DFT results

- Ac1 Nb2 O8 Y1 (space group I4̄, tetragonal): DFT (r2SCAN) ρ 6.31 g/cc, formation energy with respect to competing phases 36 meV per atom, atomization energy per atom 7.01 eV/atom
- Cs1 Fe1 O2 (space group P4₁2₁2, tetragonal): r2SCAN+U ρ 4.88 g/cc
- CsWF6 (space group P-1): r2SCAN+U ρ 4.95 g/cc, formation energy with respect to competing phases -54 meV per atom
- Hf1 Pd1 Zr1 (space group Fmmm, orthorhombic): DFT (PBE) ρ 10.33 g/cc, formation energy with respect to competing phases 36 meV per atom, atomization energy per atom 5.90 eV/atom, DOS at E_F 1.24 per eV per atom